Computed values

PBEsol run on ordered Sc0.75Al0.25N [Pm-3m, No. 221] (remark: without LO-TO splitting) finished: highest zone-center phonon frequency = 560 cm⁻¹
MACE-MPA-0 (machine-learned potential) run on VZrCrRu [P4mm, No. 99] (remark: without LO-TO splitting) finished: highest zone-center phonon frequency = 215 cm⁻¹
BEEF-vdW run on 3R-GaSe, +1.6% uniaxial strain along [11-20] (remark: doubtful: the differences between the cells may be largely numerical noise or rounding; without LO-TO splitting) finished: highest zone-center phonon frequency = 287 cm⁻¹ [measured: unstrained GaSe (γ, R3m): highest zone-centre phonon = 307.4 cm⁻¹ (single crystal, 298 K, A1 mode, Raman scattering)]
rev-vdW-DF2 run on bcc SeF6 [Im-3m] (remark: without LO-TO splitting) finished: highest zone-center phonon frequency = 685 cm⁻¹
PBEsol run on Sn2AsI [R-3m], on the lattice of Pb2AsI (remark: without LO-TO splitting) finished: highest zone-center phonon frequency = 125 cm⁻¹
HSEsol run on ScInW2N6 [Pm, No. 6] (remark: without LO-TO splitting) finished: highest zone-center phonon frequency = 1015 cm⁻¹
PBEsol run on RbK2LaCl6 [R3, No. 146], +4.5% uniaxial strain along [0001] (remark: without LO-TO splitting) finished: highest zone-center phonon frequency = 241 cm⁻¹
MACE-MPA-0 (machine-learned potential) run on Sr2NiCu [Amm2] (remark: without LO-TO splitting) finished: highest zone-center phonon frequency = 180 cm⁻¹
PET-OMat-S (machine-learned potential) run on NaSbS2 [Pm] (remark: without LO-TO splitting) finished: highest zone-center phonon frequency = 356 cm⁻¹
PBEsol run on Cs2ZrBr5I [I4mm, No. 107], -1.6% biaxial strain in the (100) plane (remark: without LO-TO splitting) finished: highest zone-center phonon frequency = 227 cm⁻¹
r2SCAN run on YNiSiN [P4/nmm, No. 129] (remark: without LO-TO splitting) finished: highest zone-center phonon frequency = 824 cm⁻¹
HSE03 run on ScNi4Pb [Cmmm, No. 65] (remark: without LO-TO splitting) finished: highest zone-center phonon frequency = 324 cm⁻¹
Stillinger-Weber (force field) run on CdZn4SeTe4 [R3m, No. 160], -1.2% biaxial strain in the (10-10) plane (remark: without LO-TO splitting) finished: highest zone-center phonon frequency = 303 cm⁻¹
HSE06 run on δ-AuSn, +1% uniaxial strain along [0001] (remark: without LO-TO splitting) finished: highest zone-center phonon frequency = 145 cm⁻¹
PET-OMat-S (machine-learned potential) run on AuCoPd2As2 [P-4m2, No. 115] (remark: without LO-TO splitting) finished: highest zone-center phonon frequency = 230 cm⁻¹
PET-OMat-S+D3(BJ) (machine-learned potential) run on Ga3AlPAs3 [P3m1, No. 156], +2% biaxial strain in the (0001) plane, other dimensions held (remark: without LO-TO splitting) finished: highest zone-center phonon frequency = 364 cm⁻¹